Computed values

Within RPBE//rev-vdW-DF2, CHCCHC(a) → 2 CHC(a) over Rh(100) (remark: not checked against measurements) is found to have an energy change of the surface reaction, each species adsorbed on its own of -0.23 eV.